r2SCAN+rVV10 gives Au-site Ni in LaAuAgGe2 (I-4m2) (11.1% Ni) a density of states within about 0.4 eV of the Fermi level of 0.284 states/eV per atom. rev-vdW-DF2 gives a neutral Y vacancy in YPt4GaAl2 (R-3m) (32-atom cell, from the pure elements) (remark: doubtful: it includes the strain energy of another functional's geometry) a defect formation energy of 5.55 eV. LDA predicts that Y2AlCo2Ir (C2/m) has a density of states within about 0.4 eV of the Fermi level of 1.062 states/eV per atom. LDA gives a Tl2ZrBr6(001) slab (C2/m) (12.2 Å film) a surface energy of 0.12 J/m². r2SCAN+D3(BJ)-ATM gives the (100) surface of PdGaAl (I4mm) (6.7 Å film) a calculated band gap of 0.00 eV. SOGGA predicts that TaRh (P21/m) has a density of states within about 0.4 eV of the Fermi level of 0.728 states/eV per atom. rVV10 gives Hf2Pt3S7Se3 (Cm) a volume of 21.9 Å³ per atom. PBEsol predicts that Sc2SnSe (R-3m) has a density of states within about 0.4 eV of the Fermi level of 0.667 states/eV per atom. HSE06 predicts that Fr5HF4 (I4/m) has a calculated widest gap near the Fermi level of 3.764 eV and a calculated gap between filled and empty levels of 3.764 eV. r2SCAN gives Ru substituting for Sn in CaSnO3 (R-3) (1 in 8) a lattice constant a of 5.492 Å, a lattice constant c of 15.24 Å, a mean distance from the doped site to its 6 nearest neighbours of 2.025 Å and a change in volume per atom of -0.754 %. r2SCAN gives W3Sn (Pm-3n) a density of states within about 0.4 eV of the Fermi level of 0.500 states/eV per atom. PBEsol predicts that SrLaNiO4 (Cmcm) (remark: doubtful: the average over energy may be far from the value at the Fermi level itself, and can even change the other way) has a density of states within about 0.4 eV of the Fermi level of 0.185 states/eV per atom.